Simulation summary

* ZrTaN2 (space group P-6m2): DFT-r2SCAN (remark: without LO-TO splitting) highest-frequency Γ mode without LO–TO splitting 658 cm^-1
* HfWN (space group P3m1): DFT-PBEsol (remark: without LO-TO splitting) highest-frequency Γ mode without LO–TO splitting 577 cm^-1
* AlB2-type scandium diboride (space group P6/mmm), biaxially strained by -0.8% in the (10-10) plane: DFT-PBEsol (remark: without LO-TO splitting) highest-frequency Γ mode without LO–TO splitting 793 cm^-1
* CuAl3 (space group Pm-3m): DFT-PBEsol (remark: without LO-TO splitting) highest-frequency Γ mode without LO–TO splitting 339 cm^-1
* TiNiSi (space group F-43m), -1.2% uniaxial strain along [001]: DFT-PBEsol (remark: without LO-TO splitting) highest-frequency Γ mode without LO–TO splitting 359 cm^-1
* AlB2-type niobium diboride, +2% biaxial strain in (11-20), no Poisson relaxation: DFT-r2SCAN (remark: without LO-TO splitting) highest-frequency Γ mode without LO–TO splitting 775 cm^-1
* Ru<sub>2</sub>GeTi (space group P4/mmm): DFT-r2SCAN (remark: without LO-TO splitting) highest-frequency Γ mode without LO–TO splitting 321 cm^-1
* BaMg<sub>2</sub> (space group P6<sub>3</sub>/mmc): PET-OMAD-S (machine-learned potential) (remark: without LO-TO splitting) highest-frequency Γ mode without LO–TO splitting 213 cm^-1